First-principles data

| Crystal | Symmetry | System | Functional | Mean in-plane stress, positive in tension [GPa] |
|---|---|---|---|---|
| Pb2ZrSnO6 | No. 38 | -3% biaxial strain in the (100) plane | DFT-r2SCAN | -9.978 |